Q: What does binary-encounter-Bethe (BEB) theory on G0W0 levels//ωB97X-D3(BJ) give for gaseous Hf(SiH3)Cl3 (name: trichloro(silyl)hafnium) (remark: not checked against measurements)?
A: The peak electron-impact total ionization cross section (TICS) is 18.9 Å² and the electron energy at the ionization cross section maximum is 65 eV.

Task: estimate the r2SCAN ΔSCF on r2SCAN+rVV10 geometries result for a C atom (bonded to H, 2 C and Hf; one of 5 alike) of intact adsorbed HfCp(NMe2)3 on bare GaAs(110) (coverage 0.74 per nm²) (remark: its lab check passed, but had no case like this).
Answer: C 1s binding energy (referenced to the vacuum level of the adsorbate-free surface, calibrated to one measured line) 289.91 eV

Q: What does r2SCAN meta-GGA give for chromium replacing silicon at the Frank partial dislocation bordering an inserted extra plane in cubic Si (Fd-3m, #227) (Burgers vector 1/3⟨111⟩, line along ⟨110⟩, fault plane (111), core structure: 5/7 ring, with every atom fourfold, one defect per 15.4 Å of line) (remark: this method missed its lab check)?
A: The binding energy to the dislocation in charge state 0 (positive = attractive) is 1.45 eV and the binding energy to the dislocation in charge state -1 (positive = attractive) is 1.76 eV.

Task: estimate the r2SCAN meta-GGA result for an O atom (bonded to 3 Ga; 3.34 Å from the defect) at interstitial H (charge -1; as H on metal; nearest metals Ga at 1.7 Å, Zn at 1.9 Å, Ga at 2.5 Å, Ga at 2.6 Å and Ga at 3.2 Å) in amorphous InGaZnO_x (In/Ga/Zn molar ratio 1/4/1) (remark: such values missed their lab check; a learned potential made the glass; usually not the lowest form at this charge).
Answer: oxygen-17 quadrupolar coupling C_Q 6.60 MHz and quadrupole asymmetry parameter η 0.27

Task: estimate the r2SCAN meta-GGA result for lateral S diffusion within the coincidence-lattice interface of Ir(111) on Ti-terminated TiN(111) (matched at 16:13 surface cells, rotated by 13.9°, TiN strained by 0.8% and 0.8%) (remark: this method missed its lab check; an idealized interface).
Answer: energy change on segregation from the lowest-energy site in bulk Ir (negative if energetically favourable) -1.35 eV

Q: What does harmonic transition-state theory on RPBE//rev-vdW-DF2 give for Al(CH3)3* → Al(CH3)2* + CH3* on Ru(0001) precovered with 5.9 Cl atoms/nm² (1.02 nm² cell) (remark: may be too fast, as any rise to the separated fragments isn't counted)?
A: The base-10 logarithm of the reaction probability per incident gas molecule at 300 °C, if not blocked by the layer is -12.4.

Task: estimate the transition-state theory with Eckart tunneling on CCSD(T)//ωB97X-D3(BJ) result for the protonolysis channel of the gas-phase Ti(CH3)Cl3 + CH3CH(CH3)OH reaction leading to Ti(CH3CH(CH3)O)Cl3 + CH4 (remark: the same calculation in ωB97M-V missed its lab check on rates; its basis overbinds saddles with such heavy atoms, so the barrier is probably too low).
Answer: log10 k at 100 °C (high-pressure limit, k in cm³ molecule⁻¹ s⁻¹) -19.4, log10 k at 200 °C (high-pressure limit, k in cm³ molecule⁻¹ s⁻¹) -18.8, log10 k at 300 °C (high-pressure limit, k in cm³ molecule⁻¹ s⁻¹) -18.3 and log10 k at 400 °C (high-pressure limit, k in cm³ molecule⁻¹ s⁻¹) -17.9

Q: What does r2SCAN on r2SCAN+rVV10 geometries give for the reaction Si-CH3 + HBr → Si-Br + CH4 of one molecule with one Si-CH3 bond in organosilicate glass (SiCOH) with one methyl group to three Si (modelled as Si30C10O55H30) (lowest found in a search over such bonds) (remark: the same calculation in r2SCAN+rVV10 missed its lab check on reaction energies; the glass is a bond-switching model)?
A: The reaction energy ΔE (from the isolated molecule and bare glass, byproduct released as gas, negative if favorable) is -0.97 eV.

Q: What does HSE06 on r2SCAN+rVV10 geometries give for h-BN-like GaN with 16.7% Cr substitution on the cation sublattice, layers constrained to be planar (stress-free, one quasi-random Ga40Cr8N48 cell) (remark: this method missed its lab check)?
A: The calculated energy gap (counting any defect levels) is 1.85 eV.

Q: What does r2SCAN+rVV10 give for NMe3 adsorbed on bare monoclinic HfO2(-111) (coverage 0.76 per nm², intact)?
A: The minimum N-Hf distance between adsorbate N and surface Hf is 2.50 Å and the largest C-N bond length change, adsorbed minus free molecule is 0.030 Å.

Q: What does r2SCAN+rVV10 give for the ligand transfer F* + AlCl2(CH3) → Cl* + AlFCl(CH3), which hands Cl to a top Zr atom (originally bonded to 5 F and 3 O) on fluorinated (-111)-oriented slab of monoclinic ZrO2 with 18.0 × 10¹⁴ fluorine atoms per cm² (1.33 nm² cell) (remark: the starting site has a lower form; the surface is metastable, as it has a lower form)?
A: The transition-state Bader charge of the reacting F atom is -0.83 e, the transition-state Bader charge of the reacting Al atom is 2.47 e and the transition-state Bader charge of the reacting Cl atom is -0.68 e.

Q: What does transition-state theory on r2SCAN+rVV10 give for the reaction Si-O + HBr → Si-Br + H-O of one molecule with one Si-O bond in non-crystalline Si4O5N2 (at one 1.61 Å bond picked as typical, with the attacked Si bonded to 3 O and 1 N, and the leaving O to 2 Si at an angle of 149° to the bond) (remark: not checked against measurements; a learned potential made the glass; may be several orders of magnitude too high; the attacked bond doesn't fully break; no tunnelling or back reaction)?
A: The log10 rate coefficient (s⁻¹, molecule already at the bond, 25 °C) is 0.4 and the log10 of the reaction rate per bond in s⁻¹ at 25 °C, in equilibrium with the gas at 1 bar is -33.9.

Task: estimate the r2SCAN+rVV10 with HSE06 band edges result for Pb on Mo's site in 2H-MoTe2 (P63/mmc) (remark: spin-orbit coupling matters here, and is left out; a charge may not be stable).
Answer: (-/2-) CTL above the VBM 1.08 eV and (-/2-) CTL below the CBM 0.11 eV

Task: estimate the HSE06 + one-dimensional multiphonon theory result for N on O's site in bixbyite In2O3 (Ia-3) (net spin 1 μB at charge +2 and 0 μB at charge +1) (remark: one charge is never the lowest (negative U); the host also self-traps holes; the repulsion is overstated; depends on where the coupling is taken; such values missed their lab check badly, and real capture can be far faster).
Answer: direct non-radiative multiphonon capture cross-section for holes at room temperature, defect initially in charge state +1 4e-21 cm², direct non-radiative multiphonon capture cross-section for holes at 150 K, defect initially in charge state +1 7.1e-23 cm², direct non-radiative multiphonon capture cross-section for holes at 450 K, defect initially in charge state +1 2.6e-20 cm², hole capture coefficient Cp at room temperature by direct multiphonon capture, initial charge state +1 2.1e-14 cm³/s and apparent activation energy Eσ for hole capture at charge +1, from the cross-section near 300 K 0.13 eV

Task: estimate the r2SCAN+rVV10 result for the reaction O-H* + Al2Me6 → O-Al2Me5* + CH4 (first ligand exchange) on α-cristobalite SiO2(101) with 4.9 single silanols per nm² (1.63 nm² cell) (remark: this method missed its lab check on barriers).
Answer: Ea (from the adsorbed state) 0.50 eV, transition-state energy relative to the separated reactants -0.17 eV, transition-state energy relative to the adsorbed products 2.45 eV and overall barrier for reaction and desorption, taken as the largest uphill energy difference from any earlier to any later state 0.50 eV

Task: estimate the ωB97M-V/SMD//B3LYP-D4 result for the Si(OSiH3)(SiH3)2-SiH3 + HF2⁻ reaction in water (Si-Si cleavage, cluster model of Si under native SiO_x) (3 further explicit waters, etchant at 1 mol/L, associative path) (remark: this method missed its lab check; in ωB97M-V/SMD it lies below a neighboring minimum, so is no barrier from that side).
Answer: Gibbs free energy of TS2 (Si–Si bond cleavage) relative to the separated reactants at 25 °C 69.7 kJ mol⁻¹ and relative free energy of TS3 (2 H transfers, 25 °C, isolated reactants = 0) 73.2 kJ mol⁻¹